DFT results

[HSE06] CH3 on Te's site in free-standing monolayer 2H-MoTe2 (remark: the defect holds the carrier little better than the perfect sheet does; the same atoms are lower as another defect; such values missed their lab check): double acceptor level (-/2-) above E_v = 1.91 eV, double acceptor level (-/2-) below E_c = -0.34 eV, defect level ε(-1/-2) with respect to the vacuum level = -3.31 eV
[ωB97M-V/SMD//B3LYP-D4] the aqueous cleavage of the Si-O bond of Si-OH at a corner of the cage Si4O6, whose other corners bear H (a cluster model of SiO2) by water (helped by H3PO4), 3 further explicit waters, etchant at 1 mol/L, associative path (remark: this method missed its lab check; in ωB97M-V/SMD it lies below a neighboring minimum, so is no barrier from that side; a structure keeps a stray imaginary mode): G_rel of the 2nd TS (2 H transfers, T = 25 °C, zero at isolated reactants) = 57.4 kJ mol⁻¹
[LDA] anatase TiO2:Er,H (1 Er replacing Ti, 1 interstitial H, 16-formula-unit cell), fully optimized lattice, most stable atomic arrangement found (remark: the same calculation in r2SCAN+rVV10 missed its lab check; the rutile cell can't hold a distortion that may lower it; these methods wrongly put other TiO2 phases below rutile): E_rel (rutile reference) = -22.6 meV per formula unit
[r2SCAN] amorphous In-Ga-Zn oxide (In:Ga:Zn = 1:3:2), O atom (bonded to 2 Ga and 2 Zn; 2.78 Å from the defect) at interstitial H (charge +1; as a hydroxyl; nearest metals Zn at 2.3 Å, Ga at 2.3 Å, Zn at 2.8 Å, Ga at 2.9 Å and Ga at 3.0 Å) (remark: such values missed their lab check; a learned potential made the glass; includes a lasting rearrangement of the glass): NQCC C_Q for ¹⁷O = -2.07 MHz, quadrupolar asymmetry = 0.54